Computed values

Compound; Space group; Functional; Result
trigonal Al3NPAs; P3m1, no. 156; DFT (PBEsol); ΔEf -0.50 eV/atom
monoclinic GeSiN2O; Cm, no. 8; DFT (PBEsol); electron effective mass m* 0.45 m_0